| crystal | space group | method | result |
|---|---|---|---|
| V6Zn2C | P-62m | DFT-r2SCAN | orbital-resolved DOS at EF for V 3d (eV⁻¹ per V atom) 1.06; orbital-resolved DOS at EF for Zn 3d (eV⁻¹ per Zn atom) 0.038; orbital-resolved DOS at EF for C 2p (eV⁻¹ per C atom) 0.12 |
| hexagonal EuAg5 | P6/mmm, no. 191 | DFT-r2SCAN | orbital-resolved DOS at EF for Eu 5d (eV⁻¹ per Eu atom) 0.89; orbital-resolved DOS at EF for Eu 4f (eV⁻¹ per Eu atom) 0.33; orbital-resolved DOS at EF for Ag 4d (eV⁻¹ per Ag atom) 0.054 |
| HfZrNi4Ga2 | P-6m2 | DFT-r2SCAN | orbital-resolved DOS at EF for Hf 5d (eV⁻¹ per Hf atom) 0.69; orbital-resolved DOS at EF for Zr 4d (eV⁻¹ per Zr atom) 0.79; orbital-resolved DOS at EF for Ni 3d (eV⁻¹ per Ni atom) 0.39; orbital-resolved DOS at EF for Ga 4s (eV⁻¹ per Ga atom) 0.022; orbital-resolved DOS at EF for Ga 4p (eV⁻¹ per Ga atom) 0.56 |
| Y2GaAl2 | C2/m | DFT-r2SCAN | orbital-resolved DOS at EF for Y 4d (eV⁻¹ per Y atom) 0.82; orbital-resolved DOS at EF for Ga 4s (eV⁻¹ per Ga atom) 0.021; orbital-resolved DOS at EF for Ga 4p (eV⁻¹ per Ga atom) 0.23; orbital-resolved DOS at EF for Al 3p (eV⁻¹ per Al atom) 0.23 |
| monoclinic Pb2CdOsO6 | P2_1/c, no. 14 | DFT-r2SCAN | orbital-resolved DOS at EF for Pb 6s (eV⁻¹ per Pb atom) 0.056; orbital-resolved DOS at EF for Pb 6p (eV⁻¹ per Pb atom) 0.038; orbital-resolved DOS at EF for Cd 4d (eV⁻¹ per Cd atom) 0.006; orbital-resolved DOS at EF for Os 5d (eV⁻¹ per Os atom) 0.69; orbital-resolved DOS at EF for O 2p (eV⁻¹ per O atom) 0.16 |
| rhombohedral CoTi3Se6 | R-3, no. 148 | DFT-r2SCAN | orbital-resolved DOS at EF for Co 3d (eV⁻¹ per Co atom) 0.31; orbital-resolved DOS at EF for Ti 3d (eV⁻¹ per Ti atom) 1.11; orbital-resolved DOS at EF for Se 4p (eV⁻¹ per Se atom) 0.089 |
| ScAgSn | F-43m | DFT-r2SCAN | orbital-resolved DOS at EF for Sc 3d (eV⁻¹ per Sc atom) 0.27; orbital-resolved DOS at EF for Ag 4d (eV⁻¹ per Ag atom) 0.013; orbital-resolved DOS at EF for Sn 5s (eV⁻¹ per Sn atom) 0.001; orbital-resolved DOS at EF for Sn 5p (eV⁻¹ per Sn atom) 0.057 |
| monoclinic Co5Pd | C2/m, no. 12 | DFT-r2SCAN | orbital-resolved DOS at EF for Co 3d (eV⁻¹ per Co atom) 0.73; orbital-resolved DOS at EF for Pd 4d (eV⁻¹ per Pd atom) 0.42 |
| orthorhombic YScGaGe | Amm2, no. 38 | DFT-r2SCAN | orbital-resolved DOS at EF for Y 4d (eV⁻¹ per Y atom) 0.58; orbital-resolved DOS at EF for Sc 3d (eV⁻¹ per Sc atom) 0.62; orbital-resolved DOS at EF for Ga 4s (eV⁻¹ per Ga atom) 0.009; orbital-resolved DOS at EF for Ga 4p (eV⁻¹ per Ga atom) 0.20; orbital-resolved DOS at EF for Ge 4s (eV⁻¹ per Ge atom) 0.004; orbital-resolved DOS at EF for Ge 4p (eV⁻¹ per Ge atom) 0.12 |
| tetragonal CaZr2Pd9 | P4/mmm, no. 123 | DFT-r2SCAN | orbital-resolved DOS at EF for Ca 3d (eV⁻¹ per Ca atom) 0.23; orbital-resolved DOS at EF for Zr 4d (eV⁻¹ per Zr atom) 0.44; orbital-resolved DOS at EF for Pd 4d (eV⁻¹ per Pd atom) 0.077 |
| tetragonal MnPd5Ge | P4/mmm, no. 123 | DFT-r2SCAN | orbital-resolved DOS at EF for Mn 3d (eV⁻¹ per Mn atom) 0.19; orbital-resolved DOS at EF for Pd 4d (eV⁻¹ per Pd atom) 0.17; orbital-resolved DOS at EF for Ge 4s (eV⁻¹ per Ge atom) 0.079; orbital-resolved DOS at EF for Ge 4p (eV⁻¹ per Ge atom) 0.31 |
| cubic Nd4MgIr | F-43m, no. 216 | DFT-r2SCAN | orbital-resolved DOS at EF for Nd 5d (eV⁻¹ per Nd atom) 0.86; orbital-resolved DOS at EF for Ir 5d (eV⁻¹ per Ir atom) 0.18 |
| rhombohedral Mn2GaC | R3m, no. 160 | DFT-r2SCAN | orbital-resolved DOS at EF for Mn 3d (eV⁻¹ per Mn atom) 0.68; orbital-resolved DOS at EF for Ga 4s (eV⁻¹ per Ga atom) 0.020; orbital-resolved DOS at EF for Ga 4p (eV⁻¹ per Ga atom) 0.12; orbital-resolved DOS at EF for C 2p (eV⁻¹ per C atom) 0.050 |
| monoclinic CaYRu2Si4 | Pm, no. 6 | DFT-r2SCAN | orbital-resolved DOS at EF for Ca 3d (eV⁻¹ per Ca atom) 0.24; orbital-resolved DOS at EF for Y 4d (eV⁻¹ per Y atom) 0.49; orbital-resolved DOS at EF for Ru 4d (eV⁻¹ per Ru atom) 0.44; orbital-resolved DOS at EF for Si 3p (eV⁻¹ per Si atom) 0.17 |
| tetragonal Sr2NiPd3As4 | P-4m2, no. 115 | DFT-r2SCAN | orbital-resolved DOS at EF for Sr 4d (eV⁻¹ per Sr atom) 0.35; orbital-resolved DOS at EF for Ni 3d (eV⁻¹ per Ni atom) 1.07; orbital-resolved DOS at EF for Pd 4d (eV⁻¹ per Pd atom) 0.34; orbital-resolved DOS at EF for As 4s (eV⁻¹ per As atom) 0.048; orbital-resolved DOS at EF for As 4p (eV⁻¹ per As atom) 0.51 |
| tetragonal Ba5In2Sn | I4/mcm, no. 140 | DFT-r2SCAN | orbital-resolved DOS at EF for Ba 5d (eV⁻¹ per Ba atom) 0.40; orbital-resolved DOS at EF for In 5s (eV⁻¹ per In atom) 0.020; orbital-resolved DOS at EF for In 5p (eV⁻¹ per In atom) 0.56; orbital-resolved DOS at EF for Sn 5s (eV⁻¹ per Sn atom) 0.007; orbital-resolved DOS at EF for Sn 5p (eV⁻¹ per Sn atom) 0.19 |
| monoclinic Ca2AlGe2 | C2/m, no. 12 | DFT-r2SCAN | orbital-resolved DOS at EF for Ca 3d (eV⁻¹ per Ca atom) 0.12; orbital-resolved DOS at EF for Al 3p (eV⁻¹ per Al atom) 0.057; orbital-resolved DOS at EF for Ge 4s (eV⁻¹ per Ge atom) 0.014; orbital-resolved DOS at EF for Ge 4p (eV⁻¹ per Ge atom) 0.17 |
| tetragonal TiCuAg | P4/nmm, no. 129 | DFT-r2SCAN | orbital-resolved DOS at EF for Ti 3d (eV⁻¹ per Ti atom) 0.38; orbital-resolved DOS at EF for Cu 3d (eV⁻¹ per Cu atom) 0.038; orbital-resolved DOS at EF for Ag 4d (eV⁻¹ per Ag atom) 0.033 |
| orthorhombic Ti6Fe5Ru | Immm, no. 71 | DFT-r2SCAN | orbital-resolved DOS at EF for Ti 3d (eV⁻¹ per Ti atom) 0.17; orbital-resolved DOS at EF for Fe 3d (eV⁻¹ per Fe atom) 0.13; orbital-resolved DOS at EF for Ru 4d (eV⁻¹ per Ru atom) 0.068 |
| cubic HfNiRhSn | F-43m, no. 216 | DFT-r2SCAN | orbital-resolved DOS at EF for Hf 5d (eV⁻¹ per Hf atom) 0.60; orbital-resolved DOS at EF for Ni 3d (eV⁻¹ per Ni atom) 0.83; orbital-resolved DOS at EF for Rh 4d (eV⁻¹ per Rh atom) 0.49; orbital-resolved DOS at EF for Sn 5s (eV⁻¹ per Sn atom) 0.028; orbital-resolved DOS at EF for Sn 5p (eV⁻¹ per Sn atom) 0.34 |
| tetragonal Ca2Ni3GaGe4 | P-4m2, no. 115 | DFT-r2SCAN | orbital-resolved DOS at EF for Ca 3d (eV⁻¹ per Ca atom) 0.26; orbital-resolved DOS at EF for Ni 3d (eV⁻¹ per Ni atom) 0.49; orbital-resolved DOS at EF for Ga 4s (eV⁻¹ per Ga atom) 0.025; orbital-resolved DOS at EF for Ga 4p (eV⁻¹ per Ga atom) 0.14; orbital-resolved DOS at EF for Ge 4s (eV⁻¹ per Ge atom) 0.037; orbital-resolved DOS at EF for Ge 4p (eV⁻¹ per Ge atom) 0.34 |
| Pd2Pt5Bi | Pbam | DFT-r2SCAN | orbital-resolved DOS at EF for Pd 4d (eV⁻¹ per Pd atom) 0.74; orbital-resolved DOS at EF for Pt 5d (eV⁻¹ per Pt atom) 0.93; orbital-resolved DOS at EF for Bi 6s (eV⁻¹ per Bi atom) 0.15; orbital-resolved DOS at EF for Bi 6p (eV⁻¹ per Bi atom) 0.21 |
| rhombohedral Rh2IrPt | R-3m, no. 166 | DFT-r2SCAN | orbital-resolved DOS at EF for Rh 4d (eV⁻¹ per Rh atom) 1.30; orbital-resolved DOS at EF for Ir 5d (eV⁻¹ per Ir atom) 1.08; orbital-resolved DOS at EF for Pt 5d (eV⁻¹ per Pt atom) 0.98 |
| tetragonal Y2AuO2 | I4/mmm, no. 139 | DFT-r2SCAN | orbital-resolved DOS at EF for Y 4d (eV⁻¹ per Y atom) 0.23; orbital-resolved DOS at EF for Au 5d (eV⁻¹ per Au atom) 0.027; orbital-resolved DOS at EF for O 2p (eV⁻¹ per O atom) 0.018 |
| orthorhombic MgZn6Ga | Pmm2, no. 25 | DFT-r2SCAN | orbital-resolved DOS at EF for Zn 3d (eV⁻¹ per Zn atom) 0.006; orbital-resolved DOS at EF for Ga 4s (eV⁻¹ per Ga atom) 0.089; orbital-resolved DOS at EF for Ga 4p (eV⁻¹ per Ga atom) 0.34 |
| BaPdCu2Ga4 | R-3m | DFT-r2SCAN | orbital-resolved DOS at EF for Ba 5d (eV⁻¹ per Ba atom) 0.46; orbital-resolved DOS at EF for Pd 4d (eV⁻¹ per Pd atom) 0.24; orbital-resolved DOS at EF for Cu 3d (eV⁻¹ per Cu atom) 0.098; orbital-resolved DOS at EF for Ga 4s (eV⁻¹ per Ga atom) 0.046; orbital-resolved DOS at EF for Ga 4p (eV⁻¹ per Ga atom) 0.37 |
| tetragonal Zr3NbPd12 | P4/mmm, no. 123 | DFT-r2SCAN | orbital-resolved DOS at EF for Zr 4d (eV⁻¹ per Zr atom) 0.39; orbital-resolved DOS at EF for Nb 4d (eV⁻¹ per Nb atom) 2.79; orbital-resolved DOS at EF for Pd 4d (eV⁻¹ per Pd atom) 0.12 |
| hexagonal Hf6RhSb2 | P-62m, no. 189 | DFT-r2SCAN | orbital-resolved DOS at EF for Hf 5d (eV⁻¹ per Hf atom) 0.63; orbital-resolved DOS at EF for Rh 4d (eV⁻¹ per Rh atom) 0.27; orbital-resolved DOS at EF for Sb 5s (eV⁻¹ per Sb atom) 0.006; orbital-resolved DOS at EF for Sb 5p (eV⁻¹ per Sb atom) 0.044 |
| SrFe2C2 | I4/mmm | DFT-r2SCAN | orbital-resolved DOS at EF for Sr 4d (eV⁻¹ per Sr atom) 0.11; orbital-resolved DOS at EF for Fe 3d (eV⁻¹ per Fe atom) 0.41; orbital-resolved DOS at EF for C 2p (eV⁻¹ per C atom) 0.070 |
| tetragonal CaSc2Ag3 | P4/mmm, no. 123 | DFT-r2SCAN | orbital-resolved DOS at EF for Ca 3d (eV⁻¹ per Ca atom) 0.55; orbital-resolved DOS at EF for Sc 3d (eV⁻¹ per Sc atom) 1.05; orbital-resolved DOS at EF for Ag 4d (eV⁻¹ per Ag atom) 0.058 |
| tetragonal Ba5Pd2Bi | I4/mcm, no. 140 | DFT-r2SCAN | orbital-resolved DOS at EF for Ba 5d (eV⁻¹ per Ba atom) 0.91; orbital-resolved DOS at EF for Pd 4d (eV⁻¹ per Pd atom) 0.12; orbital-resolved DOS at EF for Bi 6s (eV⁻¹ per Bi atom) 0.026; orbital-resolved DOS at EF for Bi 6p (eV⁻¹ per Bi atom) 0.33 |
| LaInBi2 | P4/mmm | r²SCAN+rVV10 | orbital-resolved DOS at EF for La 5d (eV⁻¹ per La atom) 0.67; orbital-resolved DOS at EF for La 4f (eV⁻¹ per La atom) 0.089; orbital-resolved DOS at EF for In 5s (eV⁻¹ per In atom) 0.044; orbital-resolved DOS at EF for In 5p (eV⁻¹ per In atom) 0.25; orbital-resolved DOS at EF for Bi 6s (eV⁻¹ per Bi atom) 0.019; orbital-resolved DOS at EF for Bi 6p (eV⁻¹ per Bi atom) 0.38 |